DFT results

DFT-r2SCAN predicts that URhC2 (Pmmn) has a magnetic moment of 0.0 μB/atom.